Compound	Symmetry	Case	Method	Remark	Surface energy γ [J m-2]
RbKSe5(010) surface	Cm	thickness t = 12.6 Å	hybrid DFT (HSE06)	-	0.20
Pd2Te2SeS(100) surface	P21	thickness t = 18.3 Å	DFT (r2SCAN)	doubtful: it includes the strain energy of another functional's geometry	0.31
Y4SnC2Bi(11-20) surface	P-6m2	thickness t = 7.2 Å	DFT (r2SCAN)	-	1.07
BaAu3Bi3(0001) surface	P63/m	thickness t = 7.2 Å	DFT (PBEsol)	-	0.45
Mg2Pd2In3	C2/m	(100) surface, 9.1 Å film	hybrid DFT (HSE06)	doubtful: it includes the strain energy of another functional's geometry	0.90
Tl2HgSe2(010) surface	Pbam	thickness t = 5.7 Å	r²SCAN+rVV10	-	0.39
Ba3Ga2(110) surface	C2/c	thickness t = 6.1 Å	rev-vdW-DF2	doubtful: it includes the strain energy of another functional's geometry	0.39
Hg2Zn3Se4Te(010) surface	R3m	thickness t = 4.2 Å	MACE-MPA-0+D3(BJ) (machine-learned potential)	-	0.33
Hf3Si(111) surface	Pm-3m	thickness t = 9.7 Å	r²SCAN+SOC	doubtful: it includes the strain energy of another functional's geometry	1.73
Co2NiB(100) surface	I-4	thickness t = 8.4 Å	HISS	doubtful: it includes the strain energy of another functional's geometry	1.91
CaRuCoAs2(100) surface	I-4m2	thickness t = 7.9 Å	DFT (LDA)	doubtful: it includes the strain energy of another functional's geometry	1.54
MgCu4P2(001) surface	P42/mnm	thickness t = 3.7 Å	DFT (PBEsol)	-	0.98
CrRu2	C2/m	(100) surface, 4.6 Å film	DFT (PBEsol)	-	3.15
hcp Ca(0001) surface	P63/mmc	thickness t = 16.0 Å	DFT (r2SCAN)	-	0.50
CuZn3Ga	Cmcm	(110) surface, 8.1 Å film	DFT (PBEsol)	-	1.08
vacancy-ordered double perovskite Rb2PdBr6	Fm-3m	(110) surface, 3.6 Å film	DFT (PBEsol)	-	0.13
WMoPd4(101) surface	P4/mmm	thickness t = 10.6 Å	r²SCAN-L	doubtful: it includes the strain energy of another functional's geometry	2.00
Nb5Cr4Fe	P4/mmm	(110) surface, 4.3 Å film	DFT (r2SCAN)	-	2.27
Bi3Sb2Te2(100) surface	C2/m	thickness t = 14.4 Å	DFT (PBEsol)	-	0.24
GdNbO4(110) surface	C2/c	thickness t = 14.4 Å	DFT (r2SCAN)	-	1.20
Ti2TaMo3	P4mm	(110) surface, 4.4 Å film	DFT (PBEsol)	-	2.60
beta-UCdO4(010) surface	-	thickness t = 7.1 Å	DFT (PBEsol)	-	0.30
Ti3MoCu2(110) surface	P4/mmm	thickness t = 6.7 Å	SevenNet-0 (machine-learned potential)	-	1.66
Ti3MoGa2(110) surface	P4/mmm	thickness t = 4.5 Å	HSEsol	doubtful: it includes the strain energy of another functional's geometry	2.28
Ba4PdAu(001) surface	C2/c	thickness t = 12.7 Å	DFT (r2SCAN)	-	0.33
Co2Ni2GeSi3	Fmm2	(110) surface, 11.0 Å film	DFT (PBEsol)	-	1.39
InSnSb(11-20) surface	P63mc	thickness t = 8.5 Å	HISS	doubtful: it includes the strain energy of another functional's geometry	0.40
NaBTiO4	I-4	(100) surface, 4.9 Å film	MACE-MPA-0 (machine-learned potential)	-	0.52
V2MoCr(110) surface	P4/mmm	thickness t = 4.2 Å	SevenNet-0 (machine-learned potential)	-	2.81
Ti5Ru4Pd(110) surface	P4/mmm	thickness t = 8.7 Å	PET-OMat-S (machine-learned potential)	-	2.14
ZrTiAg(110) surface	P4/nmm	thickness t = 9.8 Å	DFT (PBEsol)	-	1.82
Mg2NbPd3(110) surface	P4/mmm	thickness t = 8.2 Å	DFT (PBEsol)	-	1.65